At the r²SCAN+rVV10 level, the Al2O3 (0001) (corundum type)–Rh (111) interface (remark: this method failed a lab check: a work of adhesion's change between two substrates) shows an ideal work of separation (W_sep) of 1.35 J m⁻², an effective work of adhesion min(W_sep, 2γ_metal) of 1.35 J m⁻² and a wetting angle θ of 120 degrees.

According to r²SCAN+rVV10 with HSE06 band edges, WSi2 (110)/1L-GeSe (remark: this method failed a lab check: a barrier's change between two contacts, against spectra) has a Φ_Bn of 0.725 eV and a Φ_Bp of 1.14 eV.

According to r²SCAN+rVV10 with HSE06 band edges, orthorhombic CaTiO3 (010) on tetragonal ZnGa2S4 (100) has a valence-band offset (film minus the substrate) of 2.12 eV and a conduction-band offset (film minus the substrate) of 2.47 eV.

According to r²SCAN+rVV10 with HSE06 band edges, monolayer WS2 stacked on monolayer MoxW1−xSe2 (x = 0.75) (remark: this method failed a lab check: barrier for holes) has a valence-band offset (bottom layer minus the top layer) of 0.311 eV.